Computed values

Crystal	Symmetry	System	Theory	Result
NaLi2InF6	R3	-	DFT-r2SCAN	length of lattice vector a 5.272 Å; unit-cell parameter c 14.25 Å; crystallographic density D_x 3.859 g/cm³; ⟨d_NN⟩ 1.969 Å
Ga6PAs5	Cm	-3% biaxial strain in the (010) plane	DFT-r2SCAN	length of lattice vector a 6.687 Å; unit-cell edge length b 12.16 Å; unit-cell parameter c 6.686 Å; crystallographic density D_x 5.339 g/cm³; ⟨d_NN⟩ 2.372 Å; shortest P–neighbor distance in the first coordination shell 2.330 Å
Ir2Ni2Ge3Si	Pm	+1.5% biaxial strain in the (010) plane	DFT-r2SCAN	length of lattice vector a 5.324 Å; unit-cell edge length b 3.505 Å; unit-cell parameter c 6.236 Å; crystallographic density D_x 10.67 g/cm³; ⟨d_NN⟩ 2.405 Å; shortest Si–neighbor distance in the first coordination shell 2.384 Å
Ca2Ir2Al	Immm	+0.75% uniaxial strain along [001]	DFT-r2SCAN	length of lattice vector a 3.954 Å; unit-cell edge length b 5.698 Å; unit-cell parameter c 9.138 Å; crystallographic density D_x 7.929 g/cm³; ⟨d_NN⟩ 2.711 Å; shortest Ir–neighbor distance in the first coordination shell 2.511 Å